PET-MAD-S 1.6 (machine-learned potential) gives a (010)-oriented surface of Sn2PbSi (tin lead silicide) (P2_1/m, No. 11) (8.9 Å film) a surface energy of 0.71 J/m².
EAM (force field) gives a (100)-oriented surface of gold (I4/mmm, No. 139) (8.5 Å film) a surface energy of 1.48 J/m². In experiments on Au (fcc, Fm-3m), the mean surface energy is 1.4 J/m².
PET-OMAD-S (machine-learned potential) gives a (110)-oriented surface of ordered Cd0.5Zn0.5Te (I-42d, No. 122) (4.5 Å film) a surface energy of 0.25 J/m².
DFT-r2SCAN predicts that a (100)-oriented surface of B3Al2As5 (C2, No. 5) (12.4 Å film) has a surface energy of 1.56 J/m².
DFT-PBEsol gives a (10-10)-oriented surface of hcp elemental silver (P6_3/mmc, No. 194) (12.4 Å film) a surface energy of 1.02 J/m². Experiment gives Ag (Fm-3m) a mean surface energy of 1.14 J/m² (crystal-vapour).
PET-MAD-S 1.6 (machine-learned potential) predicts that a (11-20)-oriented surface of ordered AgCl0.5Br0.5 (R-3m, No. 166) (5.9 Å film) has a surface energy of 0.40 J/m².
PET-OMat-S (machine-learned potential) gives the (010) surface of LiBeBO3 (P-1) (11.9 Å film) a surface energy of 1.21 J/m².
DFT-PBE gives the (110) surface of WAl4 (I4/m) (4.6 Å film) a surface energy of 1.61 J/m².
AM05 gives a (11-20)-oriented surface of Li3LaCSe (P3m1, No. 156) (4.0 Å film) (remark: doubtful: it includes the strain energy of another functional's geometry) a surface energy of 0.71 J/m².
DFT-PBEsol gives a (110)-oriented surface of B2 ruthenium monoaluminide (4.2 Å film) (remark: doubtful: it includes the strain energy of another functional's geometry) a surface energy of 2.67 J/m².
DFT-r2SCAN predicts that the (110) surface of zinc-blende GaAs (F-43m) (8.0 Å film) (remark: doubtful: it includes the strain energy of another functional's geometry) has a surface energy of 0.71 J/m². Experimentally, it has a surface energy of 0.86 J/m² (zinc-blende, (110) face).
optB88-vdW gives the (100) surface of WGeSi (I4mm) (4.9 Å film) (remark: doubtful: it includes the strain energy of another functional's geometry) a surface energy of 2.08 J/m².